DFT results

Zr5MoRh4 (P4/mmm), (110) surface, 4.7 Å film; r2SCAN+SOC (remark: doubtful); density of states within about 0.2 eV of the Fermi energy 0.894 states/eV per atom
TiVInC (P63mc), (11-20) surface, 6.1 Å film; r2SCAN; γ_surf 2.2 J/m²
cubic V4Mn3Mo (Im-3m, cubic); PET-OMat-S (machine-learned potential); transverse acoustic velocity v_T in polycrystalline form 3.598 km s⁻¹; elastic-constant Debye temperature T_D 514.6 K
tetragonal PuCu2Si2 (I4/mmm, tetragonal), Ag on the Cu site (Ag_Cu), 1/10 substitution; HSE06 (remark: not the ground state); density of states within about 0.4 eV of the Fermi energy 0.205 states/eV per atom; spin polarization near the Fermi level 4.36 %; total magnetic moment per cell 25.03 μ_B; largest on-site spin moment 4.745 μ_B